{"compound": "tetragonal Al3V", "space_group": "#139", "system": "vacancy–oxygen defect pair (Va_Al–O_i), vacancy on the 2b Al site, D022 structure", "method": "RPBE", "remark": "it's magnetic in only some functionals", "local magnetic moment of the O defect atom, positive when parallel to the cell's total moment [μ_B]": 0.00}